Calculated properties

| formula | space group | system | theory | remark | result |
|---|---|---|---|---|---|
| ordered Ga0.125Al0.875N | #8 | N-site S (SN), ordered alloy, Wyckoff 4b, NN: 4 Al, d_avg = 1.89 Å, Δμi = 0 vs. pure elements | rev-vdW-DF2 with HSE06 band edges | a lower state may be missing; not converged with the cell's size; not checked against measurements | formation energy with Fermi level in mid gap 2.26 eV; most stable charge with Fermi level in mid gap 1 e |
| tetragonal barium metatitanate | - | O-site Cl (ClO), 1b site, 2 Ti neighbours, mean distance 2.05 Å, μi = μi(elemental phase) | r2SCAN with HSE06 band edges | the perfect host is probably unstable at 0 K; not checked against measurements | formation energy with Fermi level in mid gap 1.92 eV; most stable charge with Fermi level in mid gap 1 e |
| As2Se3 (diarsenic triselenide) | #12 | As-site Si (SiAs), Wyckoff position 4i, 6-fold coordinated by Se at 2.68 Å on average, Δμi = 0 for all elements (elemental references) | r2SCAN+rVV10 with HSE06 band edges | not checked against measurements | formation energy with Fermi level in mid gap -0.43 eV; most stable charge with Fermi level in mid gap 1 e |
| zinc-blende Ge0.5Si0.5 | #216 | Si-site Rh (RhSi), each chemical potential set to the energy per atom of the pure element | HSE06 | a hybrid suits this metal reservoir poorly; not checked against measurements | formation energy with Fermi level in mid gap 0.74 eV; most stable charge with Fermi level in mid gap 0.00 e; formation energy with Fermi level at valence band top (charge +1) 0.36 eV; formation energy with Fermi level at valence band top (charge 0) 0.74 eV; formation energy with Fermi level at valence band top (charge -1) 1.53 eV |
| Cu2O | Pn-3m | Be on Cu's site, with the pure elements as reservoirs | HSE06 | not checked against measurements | formation energy with Fermi level in mid gap -1.38 eV; most stable charge with Fermi level in mid gap 1 e; formation energy with Fermi level at valence band top (charge +1) -2.40 eV; formation energy with Fermi level at valence band top (charge 0) -0.74 eV; formation energy with Fermi level at valence band top (charge -1) 1.16 eV |
| 2H-MoS2 | P63/mmc | Zn on Mo's site, with the pure elements as reservoirs | HSE06 | a hybrid suits this metal reservoir poorly; not checked against measurements | formation energy with Fermi level in mid gap 5.12 eV; most stable charge with Fermi level in mid gap -1 e; formation energy with Fermi level at valence band top (charge 0) 5.62 eV; formation energy with Fermi level at valence band top (charge -1) 5.84 eV; formation energy with Fermi level at valence band top (charge -2) 6.89 eV |
| Ta3N5 | Cmcm | Ru on Ta's site, on the 8f site with 6 N neighbours at a mean 2.09 Å, with the pure elements as reservoirs | HSE06 | a hybrid suits this metal reservoir poorly; not checked against measurements | formation energy with Fermi level in mid gap 6.08 eV; most stable charge with Fermi level in mid gap 0.00 e; formation energy with Fermi level at valence band top (charge +3) 3.49 eV; formation energy with Fermi level at valence band top (charge 0) 6.08 eV; formation energy with Fermi level at valence band top (charge -1) 7.31 eV; formation energy with Fermi level at valence band top (charge -2) 8.85 eV |
| ZnInGaO4 (IGZO) | #160 | O-site H (HO), Wyckoff 3a site with 1 Ga + 3 Zn neighbours, mean distance 1.98 Å, chemical potentials set to the elemental phases | HSE06 | not checked against measurements | formation energy with Fermi level in mid gap 2.14 eV; most stable charge with Fermi level in mid gap 1 e; formation energy with Fermi level at valence band top (charge +1) 0.62 eV |
| cubic boron monoarsenide | - | B-site In (InB), each chemical potential set to the energy per atom of the pure element | rev-vdW-DF2 with HSE06 band edges | not converged with the cell's size; not checked against measurements | formation energy with Fermi level in mid gap 3.24 eV; most stable charge with Fermi level in mid gap 0.00 e |
| 2H-tungsten(IV) sulfide | - | C interstitial (C(i)), each chemical potential set to the energy per atom of the pure element | rev-vdW-DF2 with HSE06 band edges | a lower state may be missing; not checked against measurements | formation energy with Fermi level in mid gap 3.43 eV; most stable charge with Fermi level in mid gap -1 e |
| bixbyite diindium trioxide | - | O-site B (BO), each chemical potential set to the energy per atom of the pure element | HSE06 | an unsure finite-size correction; not checked against measurements | formation energy with Fermi level in mid gap -1.76 eV; most stable charge with Fermi level in mid gap 5 e; formation energy with Fermi level at valence band top (charge +5) -8.27 eV |
| MgO | Fm-3m | Y on Mg's site, with the pure elements as reservoirs | r2SCAN with HSE06 band edges | not checked against measurements | formation energy with Fermi level in mid gap -0.41 eV; most stable charge with Fermi level in mid gap 1 e |